Relaxed structures from a DFT study of C on In's site in InAlP2 (P-4m2)

They can include metastable forms and reference structures, such as a clean host or a free molecule. Learned potentials proposed many of the starting structures, and made any amorphous part.

A periodic cell (Al24CIn23P48, atomic moments summing to 0.5 μB), relaxed in r2SCAN:
96
Lattice="0 8.0328 11.3876 8.0328 -12.0491 0 8.0328 12.0491 0" pbc="T T T"
In 3.852 0.023 0.027
In 8.028 0.039 0.009
In 12.202 0.025 0.027
In 3.997 4.021 0.007
In 12.054 4.019 0.008
In 8.026 4.062 0.002
In 8.026 -8.131 0.13
P 8.027 10.415 1.08
P 8.023 -10.216 1.521
P 4.025 -1.999 1.525
P 8.025 -1.988 1.539
P 12.026 -1.998 1.523
P 4.008 6.046 1.543
P 12.045 6.045 1.545
P 8.026 6.101 1.532
P 8.027 -6.015 1.559
P 3.97 2.029 1.575
P 12.079 2.03 1.577
P 8.023 2.051 1.565
Al 6.048 10.195 2.689
Al 10.002 10.194 2.692
Al 6.023 -1.976 2.84
Al 10.026 -1.974 2.838
Al 1.92 2.043 2.843
Al 14.127 2.045 2.844
Al 10.049 2.051 2.85
Al 6.018 6.087 2.834
Al 10.032 6.089 2.835
Al 6.017 -6.002 2.852
Al 10.033 -6.002 2.85
Al 5.996 2.049 2.852
P 6.064 8.159 4.044
P 9.996 8.16 4.046
P 6.006 -3.983 4.133
P 10.048 -3.983 4.13
P 6.016 0.026 4.141
P 10.039 0.028 4.138
P 6.013 4.075 4.148
P 10.039 4.077 4.147
P 2.015 0.023 4.155
P 14.038 0.021 4.152
P 2.022 4.044 4.151
P 14.034 4.046 4.154
In 8.028 -8.046 5.665
In 8.028 -4.013 5.67
In 4.031 -0.035 5.729
In 8.027 0.021 5.686
In 12.02 -0.038 5.729
In 4.008 4.053 5.723
In 8.026 4.052 5.701
In 12.045 4.051 5.723
In 4.048 8.094 5.655
In 8.03 8.08 5.661
In 12.008 8.093 5.658
In 8.025 12.025 5.689
P 8.026 -6.031 7.202
P 8.027 -2.008 7.224
P 4.022 2.005 7.241
P 8.026 2.022 7.237
P 12.027 2.004 7.239
P 8.027 6.08 7.24
P 8.024 14.045 7.227
P 3.993 6.095 7.26
P 12.061 6.092 7.259
P 3.933 10.004 7.337
P 8.027 10.037 7.278
P 12.122 10.005 7.336
Al 6.027 1.991 8.55
Al 1.947 6.012 8.549
Al 6.007 6.058 8.549
Al 10.043 6.059 8.547
Al 6.01 14.037 8.521
Al 10.036 14.035 8.521
Al 10.021 1.991 8.551
Al 14.103 6.014 8.55
Al 5.993 10.034 8.565
Al 10.059 10.033 8.564
Al 6.143 -2.047 8.653
Al 9.907 -2.049 8.654
P 2.014 3.993 9.804
P 6.026 4.024 9.817
P 10.026 4.026 9.814
P 14.038 3.995 9.805
P 10.041 12.049 9.842
P 6.011 12.05 9.842
P 6.059 -0.006 9.881
P 9.993 -0.007 9.88
P 5.94 8.046 9.886
P 10.116 8.046 9.885
P 1.584 7.904 10.056
P 14.469 7.907 10.054
C 8.026 19.609 10.985
In 8.028 16.133 11.333
In 4.017 4.021 11.365
In 8.027 4.018 11.383
In 12.034 4.021 11.363

A periodic cell (Al12CIn11P24, charge -1), relaxed in r2SCAN with forces of up to 0.18 eV/Å left:
48
Lattice="-4.0164 -8.0328 -5.6938 4.0164 -8.0328 5.6938 -8.0328 4.0164 5.6938" pbc="T T T"
Al -5.963 -6.075 -2.992
P -1.996 -11.99 -1.616
P -5.992 -8.032 -1.614
P -2.011 -8.038 -1.603
P -6.067 -4.052 -1.638
P -2.03 -4.066 -1.63
In -8.157 -4.016 -0.073
In -4.044 -4.014 -0.063
In -3.988 -12.029 -0.022
In -4.009 -8.046 -0.004
In -0.013 -3.937 -0.012
P -0.02 -14.373 1.2
P -0.011 -1.685 1.211
P -8.027 -6.013 1.505
P -3.993 -6.011 1.524
P -8.028 -2.009 1.5
P -4.004 -2.005 1.504
P -4.04 -10.055 1.597
P 0.064 -10.022 1.589
P 0.073 -6.012 1.572
Al -10.112 -5.962 2.701
Al -10.121 -2.079 2.696
Al -1.917 -1.945 2.696
Al -1.977 -10.035 2.828
Al -6.014 -6.02 2.815
Al -1.956 -6.014 2.822
Al -6.019 -1.998 2.802
Al -6.09 -10.083 2.932
P -6.004 -8.012 4.133
P -1.909 -8.019 4.129
P -6.023 -4.005 4.103
P -1.953 -3.964 4.052
P -6.031 0.005 4.107
P -6.4 -12.03 4.372
P 2.395 -8.015 4.376
In -3.976 -3.986 5.635
In -3.996 0.008 5.639
In -8.017 -8.088 5.699
In -3.957 -8.004 5.667
In 0.159 -7.996 5.693
In -8.026 -4.005 5.685
P -3.999 -5.988 7.219
P -3.991 -1.991 7.216
P -0.036 -5.983 7.268
Al -5.928 -5.968 8.628
Al -2.081 -5.946 8.616
Al -5.921 -2.032 8.615
C -4.005 -3.998 11.329

A periodic cell (Al12CIn11P24, charge -2, atomic moments summing to 0.4 μB), relaxed in r2SCAN with forces of up to 0.20 eV/Å left:
48
Lattice="-4.0164 -8.0328 -5.6938 4.0164 -8.0328 5.6938 -8.0328 4.0164 5.6938" pbc="T T T"
P -3.878 -6.439 -4.267
Al -5.99 -6.128 -2.967
P -2.058 -12.086 -1.61
P -6.037 -4.088 -1.633
P -2.046 -4.002 -1.638
P -6.031 -8.046 -1.542
P -2.001 -8.048 -1.511
In -8.14 -4.043 -0.085
In -0.045 -3.777 -0.054
In -0.051 -12.285 -0.033
In -4.025 -8.084 0.05
In 0.005 -8.034 0.032
In -4.043 -4.016 -0.043
C -11.386 -4.008 0.672
P 0.15 -1.586 1.416
P -0.05 -10.159 1.476
P -4.033 -6.02 1.546
P -0.038 -5.905 1.464
P -7.994 -2.044 1.531
P -4.01 -1.987 1.505
P -4.118 -10.1 1.635
P -8.011 -6.019 1.552
Al -1.942 -1.921 2.73
Al -2.035 -10.073 2.812
Al 1.936 -9.969 2.818
Al 1.927 -6.108 2.829
Al -10.02 -6.003 2.842
Al -2.001 -6.015 2.815
Al -10.015 -2.065 2.823
Al -6.005 -1.981 2.835
Al -6.03 -6.056 2.865
Al -6.159 -10.25 3.023
P -6.044 -8.099 4.135
P -2.022 -8.041 4.107
P 2.088 -8.039 4.129
P -6.027 -4.012 4.133
P -1.967 -3.966 4.066
P -6.033 0.061 4.115
P -6.511 -12.055 4.683
In 0.068 -8.007 5.606
In -4.019 -8.034 5.701
In -3.986 -4.001 5.669
In -0.002 -4.042 5.72
In -4.04 -0.013 5.709
P -4.042 -6.008 7.239
P -0.07 -6.044 7.277
P -4.058 -2.026 7.261
Al -2.116 -5.823 8.682

A periodic cell (Al12CIn11P24, charge -2, atomic moments summing to 0.4 μB), relaxed in r2SCAN with forces of up to 0.40 eV/Å left:
48
Lattice="-4.0164 -8.0328 -5.6938 4.0164 -8.0328 5.6938 -8.0328 4.0164 5.6938" pbc="T T T"
P -4.154 -6.438 -4.232
Al -6.061 -6.073 -2.875
P -2.008 -12.039 -1.641
P -6.026 -4.022 -1.594
P -2.041 -4.009 -1.631
P -6.087 -8.007 -1.491
P -2.011 -8.013 -1.531
In -8.134 -4.005 -0.138
In -3.982 -12.034 -0.035
In -4.042 -8.017 0.004
In 0.008 -8.02 0.037
In -4.026 -3.991 -0.026
In -0.034 -3.81 -0.017
C -0.804 -0.001 0.938
P 0.051 -10.105 1.534
P -3.993 -10.036 1.54
P -8.045 -5.968 1.528
P -4.003 -5.998 1.549
P 0.046 -5.939 1.543
P -8.052 -2.017 1.499
P -4.056 -1.982 1.539
P -0.128 -1.594 1.475
Al -1.967 -10.038 2.821
Al -6.037 -6.012 2.829
Al -1.971 -6 2.834
Al -10.084 -5.942 2.773
Al -10.095 -2.059 2.756
Al -6.067 -1.984 2.826
Al -2.042 -1.905 2.821
Al -6.007 -10.116 2.86
Al 2.059 -9.898 2.922
Al 2.061 -6.161 2.932
P -6.007 -8.043 4.101
P -1.936 -8.02 4.12
P -6.034 -3.998 4.128
P -1.992 -3.969 4.102
P -6.05 0.045 4.11
P -6.237 -12.031 4.204
P 2.38 -8.033 4.461
In -8.031 -8.224 5.669
In -3.982 -8.012 5.665
In 0.159 -8.013 5.664
In -4.002 -3.997 5.671
In -4.086 0.013 5.735
P -4.012 -6.004 7.218
P -0.025 -6.002 7.222
P -4.011 -2.009 7.246
Al -2.015 -5.916 8.549

A periodic cell (Al12CIn11P24, atomic moments summing to 0.4 μB), relaxed in r2SCAN with forces of up to 0.13 eV/Å left:
48
Lattice="-4.0164 -8.0328 -5.6938 4.0164 -8.0328 5.6938 -8.0328 4.0164 5.6938" pbc="T T T"
C -4.011 -8.052 -5.67
Al -5.988 -6.13 -2.907
P -6.05 -4.101 -1.569
P -2.03 -4.123 -1.566
P -1.998 -11.999 -1.546
P -5.997 -8.07 -1.527
P -2.002 -8.073 -1.504
In -8.013 -8.061 0.032
In -8.118 -4.06 0.016
In -4.037 -4.063 0.015
In -0.004 -3.987 0.034
In -3.985 -12.057 0.057
In 0.026 -12.13 0.051
In -4.013 -8.092 0.083
In 0.032 -8.062 0.071
P -0.012 -14.441 1.261
P 0.002 -1.675 1.251
P -8.001 -6.051 1.583
P -3.971 -6.053 1.603
P 0.096 -6.039 1.647
P -8.009 -2.049 1.57
P -4.003 -2.049 1.575
P -4.041 -10.1 1.689
P 0.075 -10.075 1.666
Al -10.067 -5.966 2.773
Al -10.08 -2.139 2.772
Al -1.936 -1.958 2.766
Al -1.97 -10.075 2.909
Al -5.988 -6.053 2.893
Al -1.938 -6.042 2.896
Al -6.009 -2.045 2.88
Al -6.09 -10.102 3.011
P -1.927 -3.979 4.11
P -1.888 -8.052 4.203
P -5.98 -8.046 4.211
P -6.004 -4.044 4.183
P -6.021 -0.039 4.181
P -6.412 -12.066 4.488
P 2.411 -8.048 4.495
In -3.936 -8.046 5.748
In -3.953 -4.014 5.694
In 0.137 -8.026 5.8
P -3.992 -6.02 7.285
P -3.982 -2.032 7.292
P -0.054 -6.002 7.356
Al -5.913 -6.03 8.696
Al -2.095 -6.003 8.7
Al -5.9 -2.041 8.695

A periodic cell (Al12CIn11P24, charge +1), relaxed in HSE06:
48
Lattice="-4.0164 -8.0328 -5.6938 4.0164 -8.0328 5.6938 -8.0328 4.0164 5.6938" pbc="T T T"
Al -6.044 -6.128 -2.956
P -2.032 -11.945 -1.581
P -6.029 -8.044 -1.556
P -6.071 -4.093 -1.624
P -2.062 -4.122 -1.621
P -2.026 -8.043 -1.518
In -4.021 -12.018 0.012
In 0.015 -8.036 0.032
In -8.122 -4.051 -0.031
In -4.064 -4.053 -0.039
In -4.049 -8.072 0.052
P -0.029 -14.461 1.18
P -0.014 -1.608 1.17
P -8.01 -6.027 1.536
P -8.02 -2.036 1.504
P -4.036 -2.033 1.51
P 0.056 -10.069 1.609
P -3.984 -6.03 1.554
P 0.091 -5.994 1.593
P -4.078 -10.078 1.655
Al -10.059 -5.912 2.736
Al -10.073 -2.138 2.723
Al -1.99 -1.907 2.715
Al -5.997 -6.017 2.847
Al -1.952 -6.005 2.84
Al -6.031 -2.031 2.832
Al -1.996 -10.057 2.859
Al -6.127 -10.052 2.97
P -1.895 -8.024 4.147
P -1.938 -3.935 4.051
P -6.037 -0.025 4.139
P -5.984 -8.01 4.17
P -6.024 -4.017 4.151
P -6.458 -12.046 4.488
P 2.395 -8.029 4.498
In -3.964 -3.977 5.634
In -8.061 0.044 5.645
In -8.02 -8.077 5.664
In -3.94 -8.03 5.691
C 3.998 -8.034 5.685
In -4.027 -0.003 5.689
In 0.086 -7.993 5.772
P -4.019 -5.994 7.209
P -4.009 -2.007 7.244
P -0.106 -5.962 7.31
Al -5.931 -6.035 8.636
Al -2.146 -6 8.652
Al -5.916 -1.99 8.658

A periodic cell (Al12CIn11P24, net moment 1 μB), relaxed in HSE06 with forces of up to 0.15 eV/Å left:
48
Lattice="-4.0164 -8.0328 -5.6938 4.0164 -8.0328 5.6938 -8.0328 4.0164 5.6938" pbc="T T T"
Al -2.148 -5.979 -2.882
Al -5.967 -5.922 -2.863
P -1.994 -11.916 -1.578
P -6.001 -7.957 -1.571
P -2.033 -7.987 -1.54
P -2.025 -4.011 -1.521
P -6.151 -3.947 -1.503
In -3.992 -11.983 0.003
In -8.024 -8.003 -0.04
In -0.002 -7.984 0.019
In -8.208 -3.98 0.037
In -4.074 -3.993 -0.014
In 0.001 -12.029 0.1
In -4.037 -8.042 0.05
P 0.008 -1.627 1.083
P -0.056 -14.153 1.446
P -8.002 -6.008 1.533
P -4.044 -1.982 1.534
P 0.03 -9.958 1.624
P -3.981 -5.995 1.564
P 0.112 -5.985 1.622
P -8.098 -1.971 1.576
P -4.079 -10.045 1.664
Al -10.054 -5.882 2.72
Al -1.97 -1.827 2.683
Al -6.058 -2.012 2.832
Al -2.005 -9.975 2.897
Al -5.998 -6.022 2.861
Al -1.942 -5.954 2.852
Al -6.14 -10.061 2.971
P -1.92 -3.865 4.039
P -6.024 -4.005 4.148
P -6.038 -0.013 4.127
P -6.029 -8.015 4.193
P -1.877 -7.952 4.184
P -6.448 -12.16 4.386
P 2.433 -8.112 4.4
C -8.029 3.576 5.323
In -3.952 -3.963 5.621
In -3.957 -8.025 5.683
In -8.023 0.045 5.699
In 0.168 -7.97 5.761
P -4.007 -5.986 7.189
P -3.996 -1.978 7.215
P -0.007 -5.934 7.291
Al -5.954 -6.01 8.594
Al -2.067 -6.023 8.561
Al -5.877 -1.978 8.661

A periodic cell (Al12CIn11P24, charge -1), relaxed in HSE06 with forces of up to 0.10 eV/Å left:
48
Lattice="-4.0164 -8.0328 -5.6938 4.0164 -8.0328 5.6938 -8.0328 4.0164 5.6938" pbc="T T T"
Al -5.998 -6.15 -3.013
Al -2.142 -10.088 -2.901
P -6.02 -8.08 -1.593
P -2.026 -8.075 -1.576
P -6.078 -4.117 -1.625
P -2.054 -4.126 -1.623
P -1.963 -12.011 -1.495
In -8.206 -4.059 -0.064
In -3.997 -12.043 0.026
In -4.029 -8.043 -0.003
In -0.021 -8.045 0.014
In -4.055 -4.022 -0.041
In -0.069 -3.996 0.086
P -0.006 -14.368 1.051
P -0.032 -1.885 1.428
P -3.999 -6.021 1.547
P -8.019 -2.039 1.487
P -4.016 -10.036 1.601
P 0.043 -6.061 1.595
P -8.083 -6.019 1.553
P -3.982 -2.034 1.562
P 0.094 -10.003 1.655
Al -10.103 -2.142 2.671
Al -6.033 -5.986 2.82
Al -1.902 -2.085 2.807
Al -6.026 -1.983 2.825
Al -1.97 -10.059 2.873
Al -6.077 -9.983 2.882
Al -1.973 -6.051 2.87
Al 2.12 -9.995 3.016
P -5.996 -7.963 4.147
P -6.046 -3.986 4.137
P -1.87 -8.051 4.198
P -2.007 -4.05 4.18
P -6.104 0.007 4.163
P -6.482 -11.836 4.351
P 2.445 -7.851 4.399
C -8.04 -11.358 5.202
In -4.033 0.046 5.639
In -3.955 -8.021 5.684
In -4.031 -3.995 5.701
In -7.974 -8.019 5.752
In 0.19 -8.002 5.779
P -4.015 -1.951 7.204
P -4.03 -6.012 7.25
P -0.108 -5.975 7.336
Al -5.95 -1.977 8.611
Al -2.158 -5.933 8.7

A periodic cell (Al12CIn11P24, charge -2, net moment 1 μB), relaxed in HSE06:
48
Lattice="-4.0164 -8.0328 -5.6938 4.0164 -8.0328 5.6938 -8.0328 4.0164 5.6938" pbc="T T T"
Al -2.107 -10.064 -2.822
Al -5.898 -6.005 -2.797
Al -2.115 -6.012 -2.801
P -1.964 -12.038 -1.46
P -5.966 -8.042 -1.522
P -2.013 -8.047 -1.49
P -6.121 -4.014 -1.452
P -1.994 -4.002 -1.481
In -8.019 -7.99 -0.073
In 0 -8.058 0.047
In -4.039 -4.014 0.038
In -3.971 -12.012 0.118
In -4.005 -8.114 0.107
In -8.213 -4.022 0.066
In -0.004 -3.913 0.131
In 0.035 -12.157 0.163
P 0.007 -14.233 1.537
P 0.031 -1.816 1.48
P 0.043 -10.039 1.642
P -8.081 -6.061 1.583
P -4.005 -6.042 1.605
P -0.007 -6.024 1.577
P -8.079 -2.015 1.601
P -3.943 -2.01 1.598
P -4.133 -10.056 1.734
Al -6.015 -2.068 2.843
Al -1.862 -2.032 2.846
Al -2.022 -10.048 2.896
Al -6.048 -6.093 2.863
Al -1.977 -6.044 2.916
Al -6.476 -10.164 3.123
P 2.533 -7.927 4.074
P -6.032 -4.077 4.148
P -6.265 -12.284 4.17
P -6.04 -8.075 4.21
P -1.81 -8.052 4.226
P -1.948 -4.025 4.201
P -6.075 -0.099 4.162
In -3.937 -8.107 5.657
In 0.368 -8.017 5.738
In -4.002 -4.031 5.68
P -4.098 -1.962 7.12
P -3.993 -6.086 7.181
P 0.071 -6.039 7.322
Al -2.022 -6.193 8.508
Al -6.013 -1.941 8.526
Al -5.925 -6.018 8.586
C -3.788 -3.34 9.961

A periodic cell (Al12CIn11P24, charge -3), relaxed in HSE06 with forces of up to 0.14 eV/Å left:
48
Lattice="-4.0164 -8.0328 -5.6938 4.0164 -8.0328 5.6938 -8.0328 4.0164 5.6938" pbc="T T T"
P -4.012 -6.196 -4.127
Al -2.104 -10.069 -2.813
Al -5.901 -5.979 -2.781
Al -2.113 -5.998 -2.79
P -1.974 -12.05 -1.461
P -5.96 -8.028 -1.519
P -2.009 -8.043 -1.488
P -1.998 -3.989 -1.467
P -6.127 -4.002 -1.419
In -8.03 -7.958 -0.097
In -3.971 -12.03 0.136
In -3.999 -8.114 0.113
In -0.004 -8.066 0.063
In -8.261 -4.039 0.076
In -4.044 -3.992 0.06
In -0.003 -3.904 0.133
In 0.03 -12.176 0.155
P 0.024 -1.817 1.498
P 0.036 -10.053 1.646
P -8.071 -6.069 1.609
P -4.008 -6.039 1.613
P -0.016 -6.021 1.583
P -8.08 -2.02 1.616
P -3.964 -1.992 1.62
P -4.124 -10.056 1.726
Al -2.03 -10.043 2.909
Al -6.049 -6.106 2.885
Al -1.984 -6.061 2.933
Al -6.021 -2.066 2.859
Al -1.881 -2.032 2.857
Al -6.532 -10.191 3.104
P 2.596 -7.927 4.011
P -6.235 -12.277 4.149
P -6.085 -0.076 4.15
P -6.05 -8.092 4.203
P -1.823 -8.057 4.248
P -6.038 -4.083 4.16
P -1.95 -4.031 4.211
In -3.951 -8.118 5.657
In 0.457 -8.019 5.698
In -4.006 -4.032 5.693
P -4.104 -1.929 7.072
P -3.986 -6.091 7.179
P 0.084 -6.058 7.326
Al -1.996 -6.162 8.501
Al -5.998 -1.95 8.511
Al -5.922 -6.007 8.581
C -3.766 -3.379 9.812

A periodic cell (Al12CIn11P24, charge +1), relaxed in DD-RSH-CAM:
48
Lattice="-4.0164 -8.0328 -5.6938 4.0164 -8.0328 5.6938 -8.0328 4.0164 5.6938" pbc="T T T"
Al -6.043 -6.129 -2.96
P -2.032 -11.942 -1.589
P -6.028 -8.044 -1.562
P -6.068 -4.096 -1.634
P -2.062 -4.125 -1.629
P -2.028 -8.042 -1.524
In -4.02 -12.018 0.012
In 0.014 -8.036 0.032
In -8.119 -4.052 -0.035
In -4.064 -4.053 -0.04
In -4.05 -8.074 0.054
P -0.03 -14.462 1.18
P -0.014 -1.608 1.168
P -8.009 -6.027 1.541
P -8.02 -2.037 1.508
P -4.036 -2.033 1.515
P 0.058 -10.069 1.617
P -3.984 -6.03 1.56
P 0.094 -5.995 1.601
P -4.081 -10.081 1.664
Al -10.06 -5.91 2.733
Al -10.075 -2.14 2.719
Al -1.988 -1.905 2.711
Al -5.997 -6.017 2.848
Al -1.95 -6.005 2.84
Al -6.031 -2.031 2.832
Al -1.996 -10.058 2.858
Al -6.13 -10.054 2.975
P -1.934 -3.931 4.041
P -1.894 -8.024 4.14
P -6.024 -4.017 4.146
P -6.038 -0.025 4.134
P -5.984 -8.01 4.165
P -6.459 -12.046 4.489
P 2.394 -8.03 4.499
In -3.962 -3.976 5.632
In -8.062 0.042 5.646
In -8.02 -8.075 5.666
In -3.938 -8.03 5.691
C 3.997 -8.035 5.686
In -4.027 -0.003 5.689
In 0.084 -7.991 5.774
P -4.02 -5.992 7.214
P -0.11 -5.96 7.318
P -4.009 -2.009 7.25
Al -5.929 -6.033 8.64
Al -2.149 -5.998 8.657
Al -5.914 -1.991 8.663

A periodic cell (Al12CIn11P24, net moment 1 μB), relaxed in DD-RSH-CAM with forces of up to 0.10 eV/Å left:
48
Lattice="-4.0164 -8.0328 -5.6938 4.0164 -8.0328 5.6938 -8.0328 4.0164 5.6938" pbc="T T T"
Al -2.153 -5.979 -2.884
Al -5.965 -5.921 -2.865
P -1.993 -11.912 -1.585
P -5.999 -7.955 -1.579
P -2.035 -7.986 -1.547
P -2.024 -4.013 -1.526
P -6.154 -3.947 -1.51
In -3.991 -11.983 0.003
In -8.023 -8.003 -0.042
In -0.003 -7.983 0.019
In -8.209 -3.979 0.038
In -4.075 -3.993 -0.016
In 0 -12.03 0.103
In -4.037 -8.045 0.052
P 0.008 -1.624 1.083
P -0.058 -14.164 1.443
P -8 -6.008 1.538
P -4.045 -1.983 1.539
P 0.031 -9.957 1.632
P -3.98 -5.996 1.569
P 0.116 -5.986 1.631
P -8.101 -1.971 1.583
P -4.082 -10.048 1.674
Al -10.055 -5.879 2.716
Al -1.969 -1.824 2.679
Al -6.059 -2.012 2.832
Al -2.005 -9.974 2.897
Al -5.997 -6.024 2.862
Al -1.941 -5.952 2.853
Al -6.144 -10.063 2.975
P -1.916 -3.861 4.029
P -6.025 -4.006 4.143
P -6.039 -0.013 4.121
P -6.03 -8.015 4.19
P -1.874 -7.95 4.178
P -6.448 -12.161 4.384
P 2.433 -8.112 4.398
C -8.028 3.578 5.322
In -3.949 -3.963 5.618
In -3.955 -8.026 5.683
In -8.023 0.045 5.701
In 0.169 -7.968 5.763
P -4.008 -5.986 7.193
P -3.996 -1.979 7.22
P -0.008 -5.933 7.3
Al -5.953 -6.01 8.597
Al -2.069 -6.023 8.563
Al -5.874 -1.978 8.666

A periodic cell (Al12CIn11P24, charge -1), relaxed in DD-RSH-CAM:
48
Lattice="-4.0164 -8.0328 -5.6938 4.0164 -8.0328 5.6938 -8.0328 4.0164 5.6938" pbc="T T T"
Al -5.998 -6.153 -3.015
Al -2.147 -10.087 -2.905
P -6.019 -8.082 -1.6
P -2.027 -8.078 -1.582
P -6.077 -4.119 -1.634
P -2.053 -4.13 -1.63
P -1.962 -12.008 -1.502
In -8.204 -4.061 -0.067
In -3.996 -12.044 0.026
In -4.029 -8.044 -0.002
In -0.022 -8.047 0.015
In -4.055 -4.021 -0.042
In -0.072 -3.993 0.089
P -0.006 -14.374 1.054
P -0.033 -1.865 1.419
P -8.019 -2.042 1.491
P -4.017 -10.038 1.609
P 0.046 -6.062 1.603
P -8.085 -6.019 1.56
P -3.998 -6.02 1.552
P -3.981 -2.034 1.569
P 0.098 -10.006 1.663
Al -10.104 -2.146 2.671
Al -6.034 -5.985 2.819
Al -1.898 -2.084 2.803
Al -6.026 -1.982 2.826
Al -1.968 -10.06 2.872
Al -6.079 -9.983 2.884
Al -1.972 -6.052 2.87
Al 2.122 -9.996 3.021
P -5.995 -7.962 4.141
P -6.047 -3.986 4.131
P -1.868 -8.052 4.192
P -2.006 -4.048 4.173
P -6.107 0.007 4.16
P -6.483 -11.836 4.351
P 2.445 -7.851 4.399
C -8.039 -11.355 5.201
In -4.033 0.047 5.638
In -3.954 -8.02 5.684
In -4.031 -3.995 5.699
In -7.973 -8.021 5.751
In 0.189 -8.001 5.781
P -4.015 -1.951 7.208
P -4.03 -6.012 7.257
P -0.112 -5.975 7.345
Al -5.947 -1.976 8.615
Al -2.16 -5.932 8.706

A periodic cell (Al12CIn11P24, charge -2, net moment 1 μB), relaxed in DD-RSH-CAM:
48
Lattice="-4.0164 -8.0328 -5.6938 4.0164 -8.0328 5.6938 -8.0328 4.0164 5.6938" pbc="T T T"
Al -2.111 -10.061 -2.825
Al -5.896 -6.007 -2.799
Al -2.118 -6.013 -2.804
P -1.964 -12.035 -1.467
P -5.965 -8.042 -1.527
P -2.013 -8.046 -1.496
P -6.123 -4.015 -1.458
P -1.995 -4.003 -1.488
In -8.019 -7.988 -0.075
In 0 -8.059 0.046
In -4.04 -4.014 0.038
In -3.97 -12.012 0.121
In -4.004 -8.115 0.109
In -8.217 -4.024 0.066
In -0.006 -3.909 0.132
In 0.035 -12.16 0.163
P 0.006 -14.25 1.531
P 0.03 -1.798 1.473
P 0.044 -10.041 1.649
P -8.082 -6.062 1.59
P -4.005 -6.043 1.612
P -0.008 -6.024 1.583
P -8.08 -2.016 1.607
P -3.943 -2.01 1.604
P -4.135 -10.055 1.744
Al -6.016 -2.07 2.843
Al -1.86 -2.03 2.843
Al -2.022 -10.047 2.897
Al -6.049 -6.095 2.864
Al -1.977 -6.044 2.918
Al -6.475 -10.166 3.123
P 2.536 -7.925 4.076
P -6.031 -4.079 4.142
P -6.269 -12.285 4.169
P -6.039 -8.077 4.204
P -1.805 -8.051 4.223
P -1.945 -4.022 4.194
P -6.077 -0.101 4.157
In -3.936 -8.109 5.656
In 0.374 -8.017 5.739
In -4 -4.03 5.679
P -4.099 -1.961 7.125
P -3.993 -6.086 7.185
P 0.071 -6.039 7.33
Al -2.023 -6.193 8.509
Al -6.014 -1.941 8.528
Al -5.924 -6.015 8.588
C -3.786 -3.335 9.966

A periodic cell (Al12CIn11P24, charge -3), relaxed in DD-RSH-CAM with forces of up to 0.13 eV/Å left:
48
Lattice="-4.0164 -8.0328 -5.6938 4.0164 -8.0328 5.6938 -8.0328 4.0164 5.6938" pbc="T T T"
P -4.013 -6.215 -4.136
Al -2.108 -10.066 -2.817
Al -5.897 -5.98 -2.782
Al -2.118 -6 -2.793
P -1.975 -12.047 -1.468
P -5.958 -8.028 -1.525
P -2.009 -8.043 -1.493
P -1.999 -3.99 -1.475
P -6.127 -4.003 -1.425
In -8.03 -7.955 -0.099
In -3.971 -12.03 0.138
In -3.998 -8.115 0.115
In -0.003 -8.068 0.063
In -8.261 -4.041 0.076
In -4.044 -3.991 0.061
In -0.004 -3.901 0.134
In 0.029 -12.18 0.155
P 0.023 -1.799 1.49
P -8.072 -6.069 1.616
P -4.008 -6.039 1.62
P -0.017 -6.021 1.588
P -8.081 -2.021 1.623
P -3.965 -1.991 1.627
P -4.128 -10.057 1.737
P 0.036 -10.056 1.653
Al -2.03 -10.042 2.911
Al -6.049 -6.107 2.886
Al -1.984 -6.061 2.935
Al -6.022 -2.068 2.86
Al -1.879 -2.029 2.854
Al -6.529 -10.191 3.103
P 2.6 -7.925 4.011
P -6.239 -12.278 4.147
P -6.087 -0.079 4.146
P -6.05 -8.093 4.198
P -1.819 -8.057 4.246
P -6.037 -4.084 4.155
P -1.947 -4.029 4.204
In -3.951 -8.12 5.657
In 0.46 -8.02 5.699
In -4.004 -4.031 5.693
P -4.104 -1.927 7.078
P -3.986 -6.092 7.184
P 0.085 -6.06 7.335
Al -1.997 -6.165 8.502
Al -6 -1.949 8.512
Al -5.921 -6.005 8.583
C -3.764 -3.375 9.811

A periodic cell (Al12CIn11P24, atomic moments summing to 0.5 μB), relaxed in r2SCAN with forces of up to 0.11 eV/Å left:
48
Lattice="-4.0164 -8.0328 -5.6938 4.0164 -8.0328 5.6938 -8.0328 4.0164 5.6938" pbc="T T T"
Al -6.019 -6.188 -2.985
Al -2.108 -10.101 -2.906
P -6.011 -8.116 -1.587
P -2.023 -8.105 -1.568
P -6.057 -4.154 -1.625
P -2.035 -4.159 -1.605
P -1.98 -12.045 -1.511
In -4.031 -8.079 0.012
In -0.002 -8.091 0.011
In -8.158 -4.078 -0.021
In -4.043 -4.079 -0.029
In -0.032 -4.052 0.079
P -0.001 -14.429 1.098
P -0.018 -1.928 1.431
P -7.998 -2.053 1.508
P -4.029 -10.085 1.613
P 0.08 -10.083 1.638
P -8.058 -6.067 1.553
P -3.977 -6.067 1.558
P 0.057 -6.111 1.614
P -3.979 -2.08 1.554
Al -10.058 -2.167 2.704
Al -6.01 -6.019 2.814
Al -1.913 -2.101 2.802
Al -6.002 -2.032 2.834
Al -1.978 -10.112 2.867
Al -6.077 -10.014 2.888
Al -1.964 -6.093 2.881
P -5.977 -7.997 4.142
P -6.027 -4.034 4.14
P -1.867 -8.104 4.184
P -1.983 -4.075 4.153
P -6.075 -0.036 4.156
P -6.447 -11.928 4.371
P 2.42 -7.94 4.41
C -8.029 -11.589 5.319
In -4.017 -0.007 5.649
In -7.969 -8.073 5.707
In -3.942 -8.058 5.681
In -4.006 -4.024 5.681
In 0.009 -4.047 5.721
In 0.153 -8.039 5.795
P -4.024 -6.04 7.232
P -4.008 -2.005 7.221
P -0.105 -6.011 7.338
Al -5.945 -2.01 8.607
Al -5.908 -6.055 8.664
Al -2.157 -6.006 8.668
